At the r²SCAN level, Co2WTiSi2 (space group No. 122) (non-spin-polarized) shows a theoretical Eg of 0.95 eV.
At the r²SCAN level, Ni2Sm4CaB6 (space group No. 166) shows a bulk elastic modulus of 80 GPa.
At the r2SCAN+U level, V2Be2Hg2F13 (space group No. 2) (remark: the magnetic order is undecided) shows a site magnetic moment (max.) of 1.39 μB, a Js of 0.06 T and an E(lowest non-FM order) − E(FM) of 0.0 meV per magnetic atom.
At the GGA-PBE level, HgAgF8 (space group No. 2) shows a volume of 17.7 Å³/atom.
At the HSE06+D3 level, Pb2NaIF4 (space group No. 99) shows a magnetic moment of 0.00 μB per atom.
According to HSE, Ra2LaBiO6 (space group I4/m) has a magnetic moment of 0.00 μB per atom.
According to r2SCAN+rVV10, SnScCsSe3 (space group No. 63) has a calculated density of 4.37 g/cm3, a decomposition energy ΔEd (compound minus competing phases) of 74 meV atom⁻¹ and an energy of cohesion of 4.10 eV atom⁻¹.
At the r²SCAN level, IrMnP (space group No. 129) shows a volume of 14.5 Å³/atom.
At the r2SCAN+rVV10 level, BiTeBr (space group P3m1) shows a magnetic moment of 0.00 μB per atom.
According to r2SCAN+rVV10, CuK2Sb (space group No. 63) has a calculated density of 3.45 g/cm3, a decomposition energy ΔEd (compound minus competing phases) of 30 meV atom⁻¹ and an energy of cohesion of 2.58 eV atom⁻¹.
At the HSE level, MnCdCs2Cl6 (space group No. 123) shows a lowering of the HSE06 energy gap when all spins are set parallel of 0.58 eV and a HSE06 energy gap of the FM spin configuration of 2.80 eV.
According to GGA-PBE, Pt9Gd (space group No. 65) has a calculated density of 19.20 g/cm3, a decomposition energy ΔEd (compound minus competing phases) of 77 meV atom⁻¹, an energy of cohesion of 5.69 eV atom⁻¹ and a density of states at the Fermi level of 1.47 per eV per atom.
According to r²SCAN, BeLi4B2N4 (space group No. 3) has a calculated density of 1.80 g/cm3, a decomposition energy ΔEd (compound minus competing phases) of 75 meV atom⁻¹ and an energy of cohesion of 4.76 eV atom⁻¹.
According to HSE, Ta2HgO6 (space group No. 136) has a theoretical Eg of 3.95 eV.
At the r2SCAN+rVV10 level, FeKSb2 (space group No. 51) shows a magnetic moment of 0.00 μB per atom.
According to r2SCAN+rVV10, PdCsPS4 (space group No. 140) has a calculated density of 2.99 g/cm3, a decomposition energy ΔEd (compound minus competing phases) of 5 meV atom⁻¹ and an energy of cohesion of 3.75 eV atom⁻¹.
At the GGA-PBE level, Lu4(CN2)3Cl6 (space group C2) shows a magnetic moment of 0.00 μB per atom.
At the rev-vdW-DF2 level, BaLiN (space group No. 166) shows a theoretical Eg of 0.00 eV.
According to r2SCAN+rVV10, ordered KW1.5Mo1.5Te3 (space group No. 11) has an E_f of -0.38 eV atom⁻¹.
At the HSE level, Y2Ca2Te5 (space group No. 164) shows a theoretical Eg of 1.76 eV.
According to GGA-PBEsol, RaBa2Mn2O8 (space group R-3m) has a site magnetic moment (max.) of 1.33 μB, a Js of 0.00 T and an E(lowest non-FM order) − E(FM) of -9 meV per magnetic atom.
At the GGA-PBE level, MoTaC2 (space group No. 194) shows a volume of 11.1 Å³/atom.
At the r2SCAN+rVV10 level, K3SeS2 (space group P-62m) shows a lowest optical phonon frequency ω_opt(Γ) of 42 1/cm and a wavenumber of the highest vibrational mode at the Brillouin zone center with TO–LO splitting of 454 1/cm.
At the GGA-PBE level, BiSr2I (space group No. 166) shows a theoretical Eg of 0.98 eV.